Task: estimate the rev-vdW-DF2 result for the reaction HCOOH* → HCOO* + H* on Ru(0001) precovered with 1.3 chd per nm² (1.59 nm² cell, chd: 1,3-cyclohexadiene) (remark: this method missed its lab check on clean surfaces' barriers; the search may have missed a lower arrangement of the layer; the clean surface's cell may differ in width).
Answer: change in transition-state energy from the clean surface, with both energies relative to the gas -0.08 eV

Task: estimate the optB88-vdW//rev-vdW-DF2 result for decomposition of adsorbed (CH3)2NNH2 to adsorbed N(CH3)2 and adsorbed NH2 on Mo(110) with 10.7 preadsorbed O atoms per nm² (periodic surface cell of 1.12 square nanometres) (remark: the same calculation in rev-vdW-DF2 missed its lab check on clean surfaces' barriers; the layer has a lower arrangement that the search missed).
Answer: change in transition-state energy from the clean surface, with both energies relative to the gas 0.18 eV